{"formula": "C16H16N2O4Zn", "sg": "No. 13", "xc": "HSE06 hybrid DFT", "theoretical E_gap [eV]": 3.60}
{"formula": "ThPaO4", "sg": "No. 166", "xc": "HSE06 hybrid DFT", "theoretical E_gap [eV]": 1.39}
{"formula": "Ti4NSe5", "sg": "No. 12", "xc": "r2SCAN meta-GGA", "theoretical E_gap [eV]": 0.00}
{"formula": "Na2DyTmS4", "sg": "No. 10", "xc": "HSE06 hybrid DFT", "remark": "4f levels left out", "theoretical E_gap [eV]": 3.22}